Q: What does r2SCAN give for the C_Si–Mg_Si pair in alpha-quartz silica (charge -2, C1 symmetry, local vibrational mode: the 3rd highest of 4, in a phonon gap)?
A: The share of the mode's kinetic energy (on an O 1.46 Å from the defect's C) is 0.03.

Task: estimate the LAK + Landauer transport result for the Σ3 (110) twist grain boundary in fcc Al (remark: the same calculation in r2SCAN missed its lab check).
Answer: specific resistance 0.419 fΩ m², mean electron reflection probability 35.9 % and Landauer conductance per area 0.8569 ×10¹⁵ S/m²

Q: What does r2SCAN with HSE06 band edges give for In_Hf in monoclinic hafnium oxide (remark: this method missed its lab check)?
A: The highest stable charge is 1 e and the lowest stable charge is -1 e.

Q: What does rev-vdW-DF2 with spin-orbit coupling give for a 4-layer stack of InSe in AbbA BccB CaaC AbbA stacking (sites lettered from the bottom, anions in capitals, doped by two symmetric gates, carriers at 300 K, atoms held fixed) (remark: not checked against measurements)?
A: The share of the carriers on layer 1 from the bottom with 0.3×10¹³ electrons per cm² is 0.22, the share of the carriers on layer 2 from the bottom with 0.3×10¹³ electrons per cm² is 0.26, the share of the carriers on layer 3 from the bottom with 0.3×10¹³ electrons per cm² is 0.27, the share of the carriers on layer 4 from the bottom with 0.3×10¹³ electrons per cm² is 0.25, the share of the carriers on layer 1 from the bottom with 1×10¹³ electrons per cm² is 0.22 and the share of the carriers on layer 2 from the bottom with 1×10¹³ electrons per cm² is 0.26.

Q: What does PBEsol give for a fully strained (unrelaxed in-plane) epitaxial Ru layer on Ni(111) (remark: the same calculation in r2SCAN+rVV10 missed its lab check on wetting; the program warned about an electronic state)?
A: The energy per atom to add monolayer 2 from the unstrained bulk metal is 0.68 eV, the energy per atom to add monolayer 3 from the unstrained bulk metal is 0.74 eV and the energy per atom to bury the first monolayer under the substrate's top layer is 0.00 eV.

Q: What does r2SCAN ΔSCF give for a random atom in amorphous In-Zn-O with In:Zn = 1:2 (defect-free) (remark: not checked against measurements; a learned potential made the glass)?
A: The core-level Zn 2p binding-energy shift (relative to its element's mean in the defect-free film, lowest of 4 sites) is -0.12 eV, the core-level Zn 2p binding-energy shift (relative to its element's mean in the defect-free film, highest of 4 sites) is 0.66 eV and the scatter (1σ) of the core-level Zn 2p binding-energy shift (over 4 sites) is 0.34 eV.

Task: estimate the HSE06//r2SCAN+rVV10 result for initially bare Si(100), with buckled dimers (p(2×2)), after adsorbing 3.4 HCl per nm² (1.18 nm² cell) (remark: r2SCAN+rVV10 missed its lab check on level shifts).
Answer: highest occupied level of the slab (relative to vacuum) -6.18 eV and lowest unoccupied level of the slab (relative to vacuum) -4.37 eV

Task: estimate the scalar-relativistic r2SCAN result for an isolated pair of neutral N and Xe atoms (lowest electronic state found, the interaction energy over the bare nuclei's repulsion) (remark: not checked against measurements).
Answer: screening function (3 Å apart) 4.51e-05 and screening function (3.25 Å apart) 1.37e-05

Q: What does HISS + one-dimensional multiphonon theory with HSE06 coupling give for Au_Si in 4H-silicon carbide (space group P6₃mc) (on the hexagonal site of Si, net spin 2 μB at charge +1 and 3 μB at charge 0) (remark: such values missed their lab check badly, and real capture can be far faster)?
A: The direct multiphonon capture cross-section at 300 K (hole capture at charge 0) is 9.7e-16 cm².

Q: What does PBEsol give for the Σ = 33 (714) STGB (misorientation axis [112̄]) in bcc tungsten (remark: the same calculation in r2SCAN missed its lab check)?
A: The grain boundary energy is 2.798 J/m².

Q: What does HSE06 on r2SCAN geometries give for an O atom (bonded to 2 In and 1 Zn at 1.93 to 2.11 Å) in amorphous InGaZnO4 (cooled at 270 K/ps) (defect-free, quenched sample 2) (remark: such values missed their lab check; a learned potential made the glass)?
A: The quadrupole coupling C_Q of ¹⁷O is 5.73 MHz.

Q: What does HISS give for Va_Ge in zinc-blende Si₀.₅Ge₀.₅ (an ordered alloy, net spin 1 μB at charge -1 and 2 μB at charge -2) (remark: the same atoms are lower as another defect; the spin is unsure; a lower electronic state was found; from an extrapolated curve; such barriers missed their lab check, and real ones can be far lower)?
A: The classical capture barrier from the configuration-coordinate curves (hole capture at charge -2) is 0.86 eV.

Task: estimate the RPBE//rev-vdW-DF2 result for the reaction Ru(cymene)(chd)* → Ru(cymene)* + chd* on Ru(0001) precovered with 0.6 cymene per nm² (1.59 nm² cell, chd: 1,3-cyclohexadiene, cymene: p-cymene) (remark: DFT didn't follow the whole path; the saddle is mainly another motion than the bond's breaking; the reactant is unbound in this method, so this means little).
Answer: activation barrier from the adsorbed reactant 3.98 eV

Task: estimate the DD-RSH-CAM result for Crᵢ in trigonal lithium niobate (remark: a lower state may be missing; less sure for a partly filled d or f shell; the guest may have taken a host atom's site; this method missed its lab check).
Answer: transition level above valence band (+3/+2) 5.23 eV and transition level below conduction band (+3/+2) 1.06 eV

Task: estimate the r2SCAN-D4//PBE0-D3(BJ) result for the gas-phase reaction Ga(tBu)3 + H2O → Ga(tBu)2(OH) + isobutane (remark: not checked against measurements).
Answer: reaction enthalpy at 298 K -117.1 kJ/mol

Q: What does r2SCAN with HSE06 band edges give for Cr_Mg in cubic MgO (magnesium oxide) (space group Fm3̄m) (remark: less sure for a partly filled d or f shell; the host's gap may be too narrow; this method missed its lab check)?
A: The transition level above valence band (+2/+1) is 0.98 eV, the transition level below conduction band (+2/+1) is 5.56 eV, the transition level above valence band (+1/0) is 4.84 eV and the transition level below conduction band (+1/0) is 1.70 eV.

Q: What does HSE06 on r2SCAN+rVV10 geometries give for gadolinium-doped wurtzite GaN (4.17% of cation sites) (stress-free, one quasi-random Ga46Gd2N48 cell, uniform polarization reversal through the layered hexagonal structure) (remark: 4f levels left out)?
A: The computed band gap (at the transition state) is 2.61 eV.

Task: estimate the r2SCAN ΔSCF on r2SCAN+rVV10 geometries result for a surface Ta atom (bonded to 5 N, and to As of the adsorbate; 0.6 Å below the adsorbate-free surface's top heavy atom; one of 2 alike) beside reacted AsH3 (split into AsH2 (on Ta) and H (on Ta)) on structurally distorted (100)-oriented cubic TaN with a bare surface (coverage 0.65 per nm²) (remark: its lab check passed, but had no case like this; the thin slab distorts; the surface is metastable, as it has a lower form; the slab is probably too thin, so it may be 0.4 eV off; its calibration, in a metal, may not carry over; other products may be lower).
Answer: core-level Ta 4f7/2 binding energy (from the Fermi level, calibrated to one measured line) 23.72 eV

Q: What does rev-vdW-DF2//r2SCAN+rVV10 give for the reaction 1/2 N2(g) → N(surface) on N-covered Mo(100) at a coverage of 1.3 N atoms/nm², starting from the clean surface (0.79 nm² cell) (remark: r2SCAN+rVV10 missed its lab check; r2SCAN+rVV10's magnetism here may be an artefact)?
A: The mean reaction energy (from zero up to this coverage) is -2.41 eV.

Q: What does ωB97M(2)//PBE0-D3(BJ) give for the gas-phase reaction SbH3 + H2O → SbH2(OH) + H2 (remark: not checked against measurements; the barrier from the reactants' complex may be much higher)?
A: The activation enthalpy at 298 K (one step, from separated reactants) is 175.9 kJ/mol.

Q: What does ωB97M-V//ωB97X-D3(BJ) give for gaseous CH3CICH3 (remark: not checked against measurements)?
A: The adiabatic electron affinity is 0.87 eV.

Q: What does harmonic transition-state theory on optB88-vdW//rev-vdW-DF2 give for the reaction Ti(N(CH3)2)2Cl2* + H* → Ti(N(CH3)2)2Cl* + HCl* on Al-terminated Al3Ti(110) (remark: the same calculation in rev-vdW-DF2 missed its lab check on barriers)?
A: The log10 of the forward rate constant in s⁻¹ (200 °C, per site at unit coverages) is -6.4, the log10 of the forward rate constant in s⁻¹ (300 °C, per site at unit coverages) is -2.9, the log10 of the forward rate constant in s⁻¹ (400 °C, per site at unit coverages) is -0.4 and the log10 of the backward rate constant in s⁻¹ (300 °C, per site at unit coverages) is 6.8.

Task: estimate the rev-vdW-DF2 result for MoO adsorbed on Si-terminated tetragonal MoSi2(112) (remark: this method missed its lab check).
Answer: formation energy (against Mo(s), H2O(g) and H2(g)) -0.62 eV

Q: What does r2SCAN-D4//PBE0-D3(BJ) give for gaseous Ru(dmp)2 (dmp: 3-dimethylaminopropyl)?
A: The energy of the triplet relative to the singlet is 43.8 kJ/mol.